Simulation summary

a Si dangling bond (backed by two O and one Si) near the interface of SiO2 on Si0.75Ge0.25(110) strained to Si, 1.4 Å into the amorphous SiO2 from interface 1, total charge 0, reaction: Si• + NH3 → Si-NH2 + H; HISS (remark: one path at one site in one model; the released atom ends up bonded, not free; an end point may not be fully relaxed; more than one step, with one saddle converged; not checked against measurements); transition-state energy relative to the isolated neutral dangling bond and gas-phase NH3 0.57 eV
trivalent silicon defect bonded to three oxygen atoms near the interface of SiO2 on the polar faces of 4H-SiC, 4.6 Å into the amorphous SiO2 from interface 1, the Si face, (0001), of 4H-SiC against SiO2, total charge 0, reaction: Si• + NH3 → Si-NH2 + H; LC-ωPBE (remark: one path at one site in one model; the bonds that change differ from those named; not checked against measurements); transition-state energy relative to the isolated neutral dangling bond and gas-phase NH3 0.80 eV; final-state energy relative to the isolated neutral dangling bond and gas-phase NH3 0.00 eV